First-principles data

Calculations on monoclinic ScBiS2 [C2/c] with HSE06 hybrid DFT yield a DOS within ~0.2 eV of EF of 0.119 states/eV per atom.
With DFT (PBEsol), we obtain for tetragonal Fe5NiSi2 [P-4m2] a magnetic moment per atom of 1.18 Bohr magnetons per atom.